Calculated properties

Within hybrid DFT (HSE06), cubic TlPbF$_3$ (space group Pm-3m, no. 221) is found to have an assured conduction-band density of states effective mass at the HSE06 level of 1.81 m_0, a HSE06 minimum same-k energy spacing from the lowest conduction band to the next near the conduction band minimum (up to 5 eV) of 0.41 eV and a HSE06 DOS effective mass m*$_d$ (electron or hole, whichever is larger) of 1.81 m_0.